Computed values

r²SCAN predicts that KLu2F7 [Cmmm] has a ρ of 5.40 g/cc, a ΔE vs. competing phases of 33 meV atom⁻¹ and an E_coh of 5.69 eV atom⁻¹.
r²SCAN gives Li4IrH3 [P-6m2] a ρ of 5.16 g/cc and a D(EF) of 0.164 per eV per atom.
r²SCAN gives Ca2RhH7 [Imm2] a ρ of 2.56 g/cc and an E_coh of 3.10 eV atom⁻¹.
r²SCAN predicts that NaAlSi2S6 [P32] has a ρ of 2.15 g/cc, a ΔE vs. competing phases of 28 meV atom⁻¹ and an E_coh of 4.18 eV atom⁻¹.
r²SCAN gives SrCaAs2O7 [P21/c] a ρ of 3.84 g/cc, a ΔE vs. competing phases of 17 meV atom⁻¹ and an E_coh of 4.95 eV atom⁻¹.
r²SCAN gives nevskite (bismuth monoselenide) a ρ of 7.65 g/cc, a ΔE vs. competing phases of 6 meV atom⁻¹, an E_coh of 2.76 eV atom⁻¹ and a D(EF) of 0.06 per eV per atom. In experiments on BiSe (P-3m1), the density is 7.98 g/cm³.
r2SCAN+rVV10 predicts that dicesium sulfide [Fm-3m] has a ρ of 3.76 g/cc, a ΔE vs. competing phases of 15 meV atom⁻¹ and an E_coh of 2.81 eV atom⁻¹. In experiments on Cs2S (Pnma), the density is 4.15 g/cm³ (pycnometric) and the cohesive energy is 188.6 kcal/mol (experimental atomization energy per formula unit).
PBEsol predicts that Zr3ZnC [Pm-3m] has a ρ of 6.53 g/cc and a D(EF) of 0.48 per eV per atom.
r2SCAN+rVV10 gives mercury(II) chromate [Pmn21] a ρ of 6.26 g/cc, a ΔE vs. competing phases of 14 meV atom⁻¹ and an E_coh of 3.99 eV atom⁻¹. In experiments on HgCrO4 (monoclinic), the density is 6.06 g/cm³ (298 K).
r2SCAN+D4 gives ZnGeClF3 [Pnma] a ρ of 3.76 g/cc.
rev-vdW-DF2 gives LiCuO [I4/mmm] a ρ of 4.18 g/cc and a ΔE vs. competing phases of -35 meV atom⁻¹.
r2SCAN+rVV10 gives parapierrotite (TlSb5S8) a ρ of 4.94 g/cc, a ΔE vs. competing phases of -1 meV atom⁻¹ and an E_coh of 3.27 eV atom⁻¹. Measurements on TlSb5S8 (Pc) find a density of 5.07 g/cm³ (directly measured density).